DFT results

Compound & Case & Method & Remark & Activation barrier from the separately adsorbed reactants [eV] \\
\hline
reaction Rh(Cp)* + H* → Rh* + CpH* on Rh(111) & - & rev-vdW-DF2 & this method missed its lab check; the path may rise further; a lower path, on which other bonds change too, may exist; only an estimate, as no saddle converged & 1.72 \\
RhCl₃ + AlI₂ → AlClI₂ + RhCl₂ reaction with all species adsorbed on Al/Rh-terminated RhAl(110) & - & optB88-vdW//rev-vdW-DF2 & the same calculation in rev-vdW-DF2 missed its lab check; a pose with a barely broken bond is lower; close to its periodic image, so may depend on the cell's size & 0.25 \\
the reaction Ti(N(CH3)2)* + H* → Ti* + HN(CH3)2* on N/Ti-terminated TiN(100) & - & optB88-vdW//rev-vdW-DF2 & the same calculation in rev-vdW-DF2 missed its lab check; the saddle is only one stage's, and another may be higher; DFT didn't follow the whole path & 1.36 \\
reaction of adsorbed WF$_5$ with adsorbed AlH$_3$F to form adsorbed WHF$_5$ and AlH$_2$F on W(110) & - & RPBE//rev-vdW-DF2 & only an estimate, as no saddle converged; further bonds break past the saddle & 1.12 \\
the reaction H2O* + F* → HF* + OH* on Mo(110) precovered with 10.7 F per nm² & 1.12 nm² cell & RPBE//rev-vdW-DF2 & the layer rearranges into a higher form than its reference, and a lower one may exist; the layer has a lower arrangement that the search missed & 0.56 \\
reaction NbCl$_5$* + H* → NbCl$_4$* + HCl* on Si-terminated NbSi$_2$(10$\bar{1}$2) & - & RPBE//rev-vdW-DF2 & a lower path, on which other bonds change too, may exist & 2.25 \\
reaction H2* + O* → OH* + H* on Mo/N-terminated β-Mo2N(001) & - & rev-vdW-DF2 & this method missed its lab check & 0.55 \\
CH$_3$NC(CH$_3$)NCH* + O* → CH$_3$NC(CH$_3$)NC* + OH* on Ru(0001) & - & RPBE//rev-vdW-DF2 & - & 1.71 \\